Relaxed structures from a DFT study of Al(CH3)3 adsorbed on Al-terminated Al3Ti(110) precovered with 17.9 Ti per nm²

They can include metastable forms and reference structures, such as a clean host or a free molecule. Learned potentials proposed many of the starting structures, and made any amorphous part.

A slab (Al67C3H9Ti43), relaxed in rev-vdW-DF2 with the first 48 atoms held:
122
Lattice="10.842 0 0 -2.7105 12.9145 0 0 0 27.5" pbc="T T F"
Al 1.355 2.152 6
Al 4.066 2.152 6
Al 6.776 2.152 6
Al 9.487 2.152 6
Al -1.355 6.457 6
Al 1.355 6.457 6
Al 4.066 6.457 6
Al 6.776 6.457 6
Al -1.355 10.762 6
Al 1.355 10.762 6
Al 4.066 10.762 6
Al 6.776 10.762 6
Al 0 0 7.355
Ti 2.711 0 7.355
Al 5.421 0 7.355
Ti 8.132 0 7.355
Ti 0 4.305 7.355
Al 2.71 4.305 7.355
Ti 5.421 4.305 7.355
Al 8.132 4.305 7.355
Al 0 8.61 7.355
Ti 2.711 8.61 7.355
Al 5.421 8.61 7.355
Ti 8.131 8.61 7.355
Al 1.355 2.152 8.71
Al 4.066 2.152 8.71
Al 6.776 2.152 8.71
Al 9.487 2.152 8.71
Al -1.355 6.457 8.71
Al 1.355 6.457 8.71
Al 4.066 6.457 8.71
Al 6.776 6.457 8.71
Al -1.355 10.762 8.71
Al 1.355 10.762 8.71
Al 4.066 10.762 8.71
Al 6.776 10.762 8.71
Ti 0 0 10.066
Al 2.711 0 10.066
Ti 5.421 0 10.066
Al 8.132 0 10.066
Al 0 4.305 10.066
Ti 2.71 4.305 10.066
Al 5.421 4.305 10.066
Ti 8.132 4.305 10.066
Ti 0 8.61 10.066
Al 2.711 8.61 10.066
Ti 5.421 8.61 10.066
Al 8.131 8.61 10.066
Al 1.354 2.135 11.437
Al 4.069 2.139 11.42
Al 6.787 2.149 11.406
Al 9.491 2.152 11.432
Al -1.355 6.466 11.394
Al 1.352 6.454 11.411
Al 4.056 6.451 11.395
Al 6.772 6.464 11.399
Al -1.358 10.764 11.434
Al 1.369 10.77 11.451
Al 4.065 10.779 11.495
Al 6.763 10.766 11.463
Ti 0.015 4.311 12.742
Ti 5.422 4.303 12.703
Al 8.141 4.326 12.709
Ti 2.695 8.592 12.728
Ti 8.118 8.591 12.747
Al 5.445 0.009 12.818
Ti 8.148 0.032 12.811
Al 2.709 4.269 12.753
Al -0.001 8.624 12.767
Al 5.389 8.624 12.787
Ti 0.007 12.91 12.76
Al 8.133 12.892 12.788
Al 6.781 2.253 14.126
Al 4.05 6.371 14.099
Al 6.764 6.395 14.114
Al -1.344 6.462 14.103
Al 1.362 2.107 14.238
Al 4.018 2.16 14.16
Al 9.538 2.263 14.209
Al 1.337 6.455 14.156
Al -1.36 10.734 14.198
Al 6.741 10.684 14.248
Al 1.43 10.799 14.211
Al 4.13 10.826 15.168
Ti 8.131 4.411 15.414
Ti 2.623 4.31 15.497
Ti 5.353 4.265 15.495
Ti 5.43 8.335 15.51
Ti 2.721 8.406 15.468
Ti -0.021 8.611 15.527
Ti 5.445 0.304 15.602
Ti 8.166 0.387 15.649
Ti 0.056 4.419 15.554
Ti 8.103 8.367 15.564
Ti 8.022 12.838 15.553
Ti -0.047 12.865 15.62
Ti 3.888 2.224 16.91
Ti 3.967 6.236 16.885
Ti 6.723 6.315 16.935
Ti -1.297 6.38 16.859
Ti 1.747 10.784 16.921
Ti 1.07 1.91 17.002
Ti 6.88 2.404 16.95
Ti 1.355 6.783 17.032
Ti 6.545 10.573 17.046
Ti -1.679 10.785 16.959
Ti 9.545 2.85 17.082
Ti 4.038 9.362 17.503
Ti 4.254 12.058 17.661
Al 9.483 0.353 17.997
C 8.046 10.265 18.818
H 8.711 9.381 18.902
C -0.249 2.045 19.037
H 0.868 2.176 19.125
H 10.167 3.058 19.252
H 7.08 9.929 19.253
H 8.431 11.052 19.497
H 4.859 11.955 19.748
C 5.739 12.645 19.703
H 10.368 1.473 19.954
H 8.145 0.649 20.233
H 6.465 12.115 20.344

A slab (Al67C3H9Ti43), relaxed in rev-vdW-DF2 with the first 48 atoms held:
122
Lattice="10.842 0 0 -2.7105 12.9145 0 0 0 27.5" pbc="T T F"
Al 1.355 2.152 6
Al 4.066 2.152 6
Al 6.776 2.152 6
Al 9.487 2.152 6
Al -1.355 6.457 6
Al 1.355 6.457 6
Al 4.066 6.457 6
Al 6.776 6.457 6
Al -1.355 10.762 6
Al 1.355 10.762 6
Al 4.066 10.762 6
Al 6.776 10.762 6
Al 0 0 7.355
Ti 2.711 0 7.355
Al 5.421 0 7.355
Ti 8.132 0 7.355
Ti 0 4.305 7.355
Al 2.71 4.305 7.355
Ti 5.421 4.305 7.355
Al 8.132 4.305 7.355
Al 0 8.61 7.355
Ti 2.711 8.61 7.355
Al 5.421 8.61 7.355
Ti 8.131 8.61 7.355
Al 1.355 2.152 8.71
Al 4.066 2.152 8.71
Al 6.776 2.152 8.71
Al 9.487 2.152 8.71
Al -1.355 6.457 8.71
Al 1.355 6.457 8.71
Al 4.066 6.457 8.71
Al 6.776 6.457 8.71
Al -1.355 10.762 8.71
Al 1.355 10.762 8.71
Al 4.066 10.762 8.71
Al 6.776 10.762 8.71
Ti 0 0 10.066
Al 2.711 0 10.066
Ti 5.421 0 10.066
Al 8.132 0 10.066
Al 0 4.305 10.066
Ti 2.71 4.305 10.066
Al 5.421 4.305 10.066
Ti 8.132 4.305 10.066
Ti 0 8.61 10.066
Al 2.711 8.61 10.066
Ti 5.421 8.61 10.066
Al 8.131 8.61 10.066
Al 4.069 2.149 11.423
Al 1.355 2.151 11.433
Al 6.79 2.153 11.402
Al 9.497 2.156 11.421
Al 1.344 6.449 11.413
Al 4.056 6.456 11.378
Al 6.779 6.464 11.415
Al -1.358 10.76 11.413
Al 1.367 10.759 11.432
Al 6.763 10.767 11.447
Al 9.484 6.455 11.457
Al 4.064 10.77 11.503
Ti 2.734 0.008 12.724
Al 2.704 4.292 12.738
Ti 5.421 4.309 12.689
Al -0.009 8.592 12.748
Ti 2.692 8.585 12.724
Al 0.011 0.002 12.761
Al 5.445 0.013 12.818
Ti 8.146 0.023 12.763
Ti 0.004 4.299 12.813
Al 8.145 4.318 12.768
Al 5.394 8.622 12.789
Ti 8.118 8.61 12.772
Al 6.763 2.24 14.116
Al 4.09 6.384 14.056
Al 6.858 6.431 14.142
Al -1.365 10.75 14.147
Al 1.368 2.148 14.233
Al 9.545 2.169 14.163
Al 4.038 2.252 14.197
Al 1.286 6.43 14.157
Al 6.689 10.749 14.185
Al 1.471 10.759 14.151
Al -1.356 6.463 14.319
Al 4.082 10.767 15.222
Ti 0.04 12.81 15.442
Ti 8.257 4.174 15.518
Ti 2.609 4.423 15.451
Ti 5.469 4.417 15.462
Ti 2.793 8.285 15.47
Ti 5.509 8.349 15.523
Ti 0.037 8.684 15.475
Ti 8.133 12.856 15.512
Ti 5.33 0.231 15.619
Ti 8.074 0.34 15.574
Ti 8.136 8.746 15.657
Ti 0.063 4.174 15.824
Ti 6.617 2.353 16.896
Ti 4.069 6.25 16.884
Ti 6.995 6.303 16.899
Ti 1.7 10.533 16.904
Ti 6.468 10.841 16.914
Ti -1.18 10.896 16.926
Ti 1.52 1.75 16.982
Ti 9.598 1.965 16.978
Ti 3.921 2.616 16.993
Ti 1.314 6.82 16.987
Ti -1.235 6.862 17.052
Ti 4.144 9.307 17.546
Ti 3.941 12.123 17.695
Al 4.07 0.058 18.071
H 0.301 10.238 18.61
C 0.331 11.325 18.932
C 2.996 1.738 19.025
H -0.742 11.638 19.03
H 1.876 1.817 19.117
H 3.383 2.773 19.192
H 6.666 0.585 19.471
C 3.043 12.85 19.561
H 3.389 11.831 19.874
H 3.237 1.238 19.982
H 0.683 11.233 19.973
H 5.208 0.335 20.427

A slab (Al67C3H9Ti43), relaxed in rev-vdW-DF2 with the first 48 atoms held:
122
Lattice="10.842 0 0 -2.7105 12.9145 0 0 0 27.5" pbc="T T F"
Al 1.355 2.152 6
Al 4.066 2.152 6
Al 6.776 2.152 6
Al 9.487 2.152 6
Al -1.355 6.457 6
Al 1.355 6.457 6
Al 4.066 6.457 6
Al 6.776 6.457 6
Al -1.355 10.762 6
Al 1.355 10.762 6
Al 4.066 10.762 6
Al 6.776 10.762 6
Al 0 0 7.355
Ti 2.711 0 7.355
Al 5.421 0 7.355
Ti 8.132 0 7.355
Ti 0 4.305 7.355
Al 2.71 4.305 7.355
Ti 5.421 4.305 7.355
Al 8.132 4.305 7.355
Al 0 8.61 7.355
Ti 2.711 8.61 7.355
Al 5.421 8.61 7.355
Ti 8.131 8.61 7.355
Al 1.355 2.152 8.71
Al 4.066 2.152 8.71
Al 6.776 2.152 8.71
Al 9.487 2.152 8.71
Al -1.355 6.457 8.71
Al 1.355 6.457 8.71
Al 4.066 6.457 8.71
Al 6.776 6.457 8.71
Al -1.355 10.762 8.71
Al 1.355 10.762 8.71
Al 4.066 10.762 8.71
Al 6.776 10.762 8.71
Ti 0 0 10.066
Al 2.711 0 10.066
Ti 5.421 0 10.066
Al 8.132 0 10.066
Al 0 4.305 10.066
Ti 2.71 4.305 10.066
Al 5.421 4.305 10.066
Ti 8.132 4.305 10.066
Ti 0 8.61 10.066
Al 2.711 8.61 10.066
Ti 5.421 8.61 10.066
Al 8.131 8.61 10.066
Al 1.354 2.148 11.427
Al 4.067 2.147 11.417
Al 6.789 2.151 11.402
Al 9.494 2.151 11.417
Al 1.343 6.453 11.405
Al 4.06 6.461 11.376
Al 6.779 6.469 11.417
Al -1.359 10.757 11.427
Al 1.365 10.758 11.426
Al 9.482 6.457 11.464
Al 4.063 10.774 11.502
Al 6.765 10.765 11.454
Ti 2.725 0.006 12.717
Al 2.706 4.298 12.734
Ti 5.42 4.306 12.688
Ti 2.696 8.587 12.713
Al 5.435 0.014 12.822
Ti 8.139 0.02 12.775
Ti 0.006 4.291 12.778
Al 8.144 4.32 12.752
Al -0.007 8.6 12.765
Al 5.402 8.638 12.787
Ti 8.127 8.612 12.829
Al -2.703 12.9 12.759
Al 4.116 6.398 14.05
Al 6.749 2.229 14.113
Al 1.292 6.425 14.124
Al 6.857 6.421 14.142
Al 1.447 10.745 14.131
Al 1.373 2.141 14.217
Al 4.034 2.246 14.184
Al 9.541 2.162 14.152
Al 6.71 10.747 14.205
Al -1.359 10.755 14.195
Al 9.485 6.452 14.342
Al 4.068 10.779 15.169
Ti 2.663 4.46 15.446
Ti 2.778 8.28 15.439
Ti 0.047 12.825 15.447
Ti 8.224 4.177 15.499
Ti 5.449 4.401 15.456
Ti 5.587 8.402 15.509
Ti -0.016 8.671 15.488
Ti 8.119 12.875 15.503
Ti 5.313 0.254 15.619
Ti 8.056 0.36 15.611
Ti 0.088 4.217 15.715
Ti 8.16 8.823 15.813
Ti 1.701 10.378 16.833
Ti 6.627 2.35 16.919
Ti 6.998 6.245 16.902
Ti 4.093 6.274 16.87
Ti 1.271 6.7 16.93
Ti 6.451 10.971 16.928
Ti 1.528 1.791 16.981
Ti 9.611 2.046 16.964
Ti 3.916 2.606 16.995
Ti 9.489 6.055 17.082
Ti -1.141 11.143 17.065
Ti 4.157 9.331 17.492
Ti 3.761 12.114 17.694
Al 1.028 12.9 18.024
C 2.879 1.858 19.007
H 1.783 2.088 19.124
H -0.21 10.368 19.092
C -0.308 11.48 19.114
H -1.408 11.716 19.143
H 3.398 2.836 19.172
H 6.197 0.421 19.511
C 2.617 12.623 19.54
H 3.012 11.604 19.777
H 3.089 1.31 19.942
H 0.057 11.773 20.107
H 4.769 0.006 20.438

A slab (Al67C3H9Ti43), relaxed in rev-vdW-DF2 with the first 48 atoms held:
122
Lattice="10.842 0 0 -2.7105 12.9145 0 0 0 27.5" pbc="T T F"
Al 1.355 2.152 6
Al 4.066 2.152 6
Al 6.776 2.152 6
Al 9.487 2.152 6
Al -1.355 6.457 6
Al 1.355 6.457 6
Al 4.066 6.457 6
Al 6.776 6.457 6
Al -1.355 10.762 6
Al 1.355 10.762 6
Al 4.066 10.762 6
Al 6.776 10.762 6
Al 0 0 7.355
Ti 2.711 0 7.355
Al 5.421 0 7.355
Ti 8.132 0 7.355
Ti 0 4.305 7.355
Al 2.71 4.305 7.355
Ti 5.421 4.305 7.355
Al 8.132 4.305 7.355
Al 0 8.61 7.355
Ti 2.711 8.61 7.355
Al 5.421 8.61 7.355
Ti 8.131 8.61 7.355
Al 1.355 2.152 8.71
Al 4.066 2.152 8.71
Al 6.776 2.152 8.71
Al 9.487 2.152 8.71
Al -1.355 6.457 8.71
Al 1.355 6.457 8.71
Al 4.066 6.457 8.71
Al 6.776 6.457 8.71
Al -1.355 10.762 8.71
Al 1.355 10.762 8.71
Al 4.066 10.762 8.71
Al 6.776 10.762 8.71
Ti 0 0 10.066
Al 2.711 0 10.066
Ti 5.421 0 10.066
Al 8.132 0 10.066
Al 0 4.305 10.066
Ti 2.71 4.305 10.066
Al 5.421 4.305 10.066
Ti 8.132 4.305 10.066
Ti 0 8.61 10.066
Al 2.711 8.61 10.066
Ti 5.421 8.61 10.066
Al 8.131 8.61 10.066
Al 4.071 2.145 11.423
Al 6.785 2.147 11.403
Al 1.356 2.156 11.412
Al 9.493 2.155 11.412
Al 1.343 6.458 11.412
Al 4.056 6.463 11.38
Al 6.779 6.462 11.406
Al -1.356 10.753 11.423
Al 6.769 10.765 11.442
Al 9.482 6.456 11.464
Al 1.369 10.751 11.458
Al 4.072 10.769 11.5
Ti 2.735 0.01 12.694
Al 2.701 4.309 12.733
Ti 5.413 4.303 12.691
Ti 2.702 8.597 12.746
Ti 8.151 0.028 12.756
Ti -0.002 4.292 12.771
Al 8.136 4.319 12.751
Al -0.005 8.596 12.785
Al 5.406 8.616 12.757
Ti 8.125 8.607 12.82
Al -2.694 12.911 12.754
Al 2.731 12.88 12.86
Al 6.72 2.232 14.119
Al 9.516 2.17 14.148
Al 1.277 6.427 14.136
Al 4.078 6.416 14.063
Al 6.842 6.407 14.118
Al 1.349 2.17 14.172
Al 4.024 2.252 14.204
Al -1.381 10.747 14.169
Al 6.686 10.752 14.168
Al 9.469 6.445 14.347
Al 1.421 10.723 14.26
Al 4.059 10.736 15.22
Ti -0.019 12.889 15.344
Ti 2.643 4.452 15.446
Ti 5.571 8.378 15.443
Ti 8.187 4.18 15.502
Ti 5.423 4.416 15.458
Ti 2.728 8.282 15.53
Ti -0.059 8.635 15.533
Ti 8.09 12.909 15.49
Ti 8.022 0.347 15.558
Ti 5.299 0.215 15.688
Ti 0.043 4.189 15.703
Ti 8.143 8.834 15.807
Ti 1.489 1.821 16.942
Ti 6.61 2.344 16.936
Ti 4.087 6.284 16.884
Ti 6.95 6.296 16.885
Ti 1.221 6.604 16.935
Ti 6.427 10.931 16.883
Ti -1.112 11.039 16.93
Ti 9.517 2.028 16.975
Ti 3.911 2.661 17.031
Ti 1.854 10.508 17.041
Ti 9.458 6.051 17.085
Ti 4.281 9.292 17.568
Ti 4.002 12.051 17.665
Al 3.603 0.044 17.823
H -0.064 10.34 18.878
C 2.822 1.785 18.989
C -0.117 11.452 18.997
H 1.721 1.99 19.116
H -1.211 11.703 19.067
H 3.33 2.756 19.208
C 3.047 10.412 19.181
H 2.012 10.133 19.456
H 3.652 9.603 19.664
H 3.267 11.309 19.802
H 3.052 1.183 19.888
H 0.277 11.633 20.008

A slab (Al67C3H9Ti43), relaxed in rev-vdW-DF2 with the first 48 atoms held:
122
Lattice="10.842 0 0 -2.7105 12.9145 0 0 0 27.5" pbc="T T F"
Al 1.355 2.152 6
Al 4.066 2.152 6
Al 6.776 2.152 6
Al 9.487 2.152 6
Al -1.355 6.457 6
Al 1.355 6.457 6
Al 4.066 6.457 6
Al 6.776 6.457 6
Al -1.355 10.762 6
Al 1.355 10.762 6
Al 4.066 10.762 6
Al 6.776 10.762 6
Al 0 0 7.355
Ti 2.711 0 7.355
Al 5.421 0 7.355
Ti 8.132 0 7.355
Ti 0 4.305 7.355
Al 2.71 4.305 7.355
Ti 5.421 4.305 7.355
Al 8.132 4.305 7.355
Al 0 8.61 7.355
Ti 2.711 8.61 7.355
Al 5.421 8.61 7.355
Ti 8.131 8.61 7.355
Al 1.355 2.152 8.71
Al 4.066 2.152 8.71
Al 6.776 2.152 8.71
Al 9.487 2.152 8.71
Al -1.355 6.457 8.71
Al 1.355 6.457 8.71
Al 4.066 6.457 8.71
Al 6.776 6.457 8.71
Al -1.355 10.762 8.71
Al 1.355 10.762 8.71
Al 4.066 10.762 8.71
Al 6.776 10.762 8.71
Ti 0 0 10.066
Al 2.711 0 10.066
Ti 5.421 0 10.066
Al 8.132 0 10.066
Al 0 4.305 10.066
Ti 2.71 4.305 10.066
Al 5.421 4.305 10.066
Ti 8.132 4.305 10.066
Ti 0 8.61 10.066
Al 2.711 8.61 10.066
Ti 5.421 8.61 10.066
Al 8.131 8.61 10.066
Al 1.355 2.136 11.437
Al 4.069 2.139 11.42
Al 6.787 2.149 11.406
Al 9.492 2.152 11.431
Al -1.354 6.466 11.394
Al 1.352 6.454 11.411
Al 4.057 6.451 11.395
Al 6.772 6.464 11.399
Al -1.357 10.764 11.435
Al 1.369 10.77 11.451
Al 4.065 10.779 11.495
Al 6.764 10.767 11.463
Ti 0.016 4.311 12.741
Ti 5.424 4.303 12.703
Al 8.143 4.326 12.708
Ti 2.696 8.593 12.729
Ti 8.119 8.591 12.747
Al 5.446 0.009 12.818
Ti 8.15 0.032 12.811
Al 2.71 4.27 12.753
Al 0 8.624 12.767
Al 5.39 8.625 12.787
Ti 0.008 12.91 12.759
Al 8.134 12.893 12.788
Al 6.784 2.252 14.127
Al 4.053 6.371 14.099
Al 6.767 6.395 14.114
Al -1.341 6.462 14.103
Al 1.364 2.107 14.238
Al 4.02 2.16 14.161
Al 9.54 2.263 14.209
Al 1.34 6.455 14.155
Al -1.357 10.734 14.199
Al 6.744 10.684 14.248
Al 1.433 10.798 14.21
Al 4.133 10.826 15.17
Ti 8.135 4.411 15.414
Ti 2.627 4.312 15.498
Ti 5.357 4.264 15.495
Ti 5.434 8.336 15.51
Ti 2.725 8.405 15.468
Ti -0.016 8.609 15.528
Ti 5.449 0.304 15.603
Ti 8.171 0.386 15.65
Ti 0.06 4.42 15.553
Ti 8.107 8.368 15.563
Ti 8.027 12.84 15.553
Ti -0.043 12.864 15.618
Ti 3.892 2.223 16.911
Ti 3.974 6.235 16.886
Ti 6.727 6.316 16.934
Ti -1.294 6.379 16.859
Ti 1.751 10.792 16.922
Ti 1.075 1.911 17.002
Ti 6.885 2.404 16.951
Ti 1.36 6.778 17.032
Ti 6.549 10.573 17.047
Ti -1.675 10.786 16.959
Ti 9.548 2.85 17.082
Ti 4.039 9.359 17.504
Ti 4.256 12.056 17.661
Al 9.489 0.354 17.998
C 8.054 10.263 18.815
H 8.719 9.378 18.897
C -0.243 2.047 19.035
H 0.874 2.177 19.124
H 10.174 3.061 19.248
H 7.09 9.929 19.256
H 8.444 11.051 19.491
H 4.872 11.95 19.749
C 5.747 12.645 19.705
H 10.373 1.477 19.954
H 8.146 0.65 20.23
H 6.475 12.123 20.35

A slab (Al66Ti43), relaxed in rev-vdW-DF2 with the first 48 atoms held:
109
Lattice="10.842 0 0 -2.7105 12.9145 0 0 0 27.5" pbc="T T F"
Al 1.355 2.152 6
Al 4.066 2.152 6
Al 6.776 2.152 6
Al 9.487 2.152 6
Al -1.355 6.457 6
Al 1.355 6.457 6
Al 4.066 6.457 6
Al 6.776 6.457 6
Al -1.355 10.762 6
Al 1.355 10.762 6
Al 4.066 10.762 6
Al 6.776 10.762 6
Al 0 0 7.355
Ti 2.711 0 7.355
Al 5.421 0 7.355
Ti 8.132 0 7.355
Ti 0 4.305 7.355
Al 2.71 4.305 7.355
Ti 5.421 4.305 7.355
Al 8.132 4.305 7.355
Al 0 8.61 7.355
Ti 2.711 8.61 7.355
Al 5.421 8.61 7.355
Ti 8.131 8.61 7.355
Al 1.355 2.152 8.71
Al 4.066 2.152 8.71
Al 6.776 2.152 8.71
Al 9.487 2.152 8.71
Al -1.355 6.457 8.71
Al 1.355 6.457 8.71
Al 4.066 6.457 8.71
Al 6.776 6.457 8.71
Al -1.355 10.762 8.71
Al 1.355 10.762 8.71
Al 4.066 10.762 8.71
Al 6.776 10.762 8.71
Ti 0 0 10.066
Al 2.711 0 10.066
Ti 5.421 0 10.066
Al 8.132 0 10.066
Al 0 4.305 10.066
Ti 2.71 4.305 10.066
Al 5.421 4.305 10.066
Ti 8.132 4.305 10.066
Ti 0 8.61 10.066
Al 2.711 8.61 10.066
Ti 5.421 8.61 10.066
Al 8.131 8.61 10.066
Al 1.355 2.149 11.444
Al 4.065 2.146 11.414
Al 6.787 2.155 11.39
Al 9.495 2.156 11.411
Al 1.345 6.457 11.414
Al 4.056 6.458 11.394
Al 6.777 6.466 11.422
Al -1.357 10.76 11.425
Al 1.364 10.762 11.44
Al 6.768 10.759 11.443
Al -1.356 6.464 11.452
Al 4.068 10.763 11.494
Ti 8.144 0.016 12.744
Ti 5.421 4.305 12.69
Al 8.142 4.333 12.737
Ti 2.698 8.598 12.747
Al -2.704 12.912 12.748
Ti 2.723 0.005 12.755
Ti 0.004 4.298 12.783
Al 2.702 4.291 12.752
Al -0.008 8.617 12.773
Al 5.398 8.607 12.785
Ti 8.121 8.6 12.805
Al 2.734 12.911 12.796
Al 4.008 2.195 14.145
Al 6.748 2.236 14.082
Al 9.546 2.176 14.143
Al 1.289 6.434 14.143
Al 4.078 6.386 14.094
Al 6.821 6.394 14.172
Al 6.695 10.729 14.173
Al -1.367 10.76 14.169
Al 1.414 10.774 14.168
Al 1.369 2.124 14.275
Al 9.473 6.469 14.296
Al 4.053 10.759 15.072
Ti 5.363 0.277 15.536
Ti 8.069 0.332 15.51
Ti 8.195 4.208 15.466
Ti 5.375 4.281 15.465
Ti 2.609 4.421 15.492
Ti 2.717 8.305 15.513
Ti 5.51 8.381 15.515
Ti -0.043 8.708 15.51
Ti 8.095 12.85 15.479
Ti 0.019 12.818 15.605
Ti 0.02 4.313 15.705
Ti 8.097 8.77 15.75
Ti 3.89 2.308 16.902
Ti 6.751 2.373 16.91
Ti 6.873 6.174 16.932
Ti 4.075 6.275 16.886
Ti 1.194 6.65 16.945
Ti 1.696 10.617 16.897
Ti -1.379 10.875 16.937
Ti 6.411 10.932 16.908
Ti 1.279 1.766 17.029
Ti 9.577 1.89 16.98
Ti 9.379 6.094 17.056
Ti 4.12 9.428 17.491
Ti 3.999 12.091 17.497
